First-principles data

formula & case & theory & remark & electron-impact ionization rate constant (Maxwellian EEDF, T$_{e}$ = 2 eV) [m³/s] & electron-impact ionization rate constant (Maxwellian EEDF, T$_{e}$ = 3 eV) [m³/s] & electron-impact ionization rate constant (Maxwellian EEDF, T$_{e}$ = 5 eV) [m³/s] & electron-impact ionization rate constant (Maxwellian EEDF, T$_{e}$ = 10 eV) [m³/s] \\
\hline
gaseous Y(NH2)2 & name: diamidoyttrium & binary-encounter-Bethe (BEB) theory on Hartree-Fock orbitals with an ωB97M-V threshold & not checked against measurements; Hartree-Fock's electronic state may differ from DFT's & 3e-15 & 1.1e-14 & 3.5e-14 & 1.1e-13 \\
gaseous RuH2(CO)3 & name: tricarbonyldihydridoruthenium & binary-encounter-Bethe (BEB) theory on Hartree-Fock orbitals with an ωB97M-V threshold & not checked against measurements; Hartree-Fock's electronic state may differ from DFT's & 3e-16 & 2.3e-15 & 1.5e-14 & 8.2e-14 \\
gaseous InI2 & name: indium diiodide & binary-encounter-Bethe (BEB) theory on Hartree-Fock orbitals with an ωB97M-V threshold & not checked against measurements & 9e-16 & 6.1e-15 & 3.2e-14 & 1.3e-13 \\
gaseous Mo(C6H6)(CO) & name: (benzene)(carbonyl)molybdenum & binary-encounter-Bethe (BEB) theory on Hartree-Fock orbitals with an ωB97M-V threshold & not checked against measurements; Hartree-Fock's electronic state may differ from DFT's & 2.4e-15 & 1.1e-14 & 4.7e-14 & 1.9e-13 \\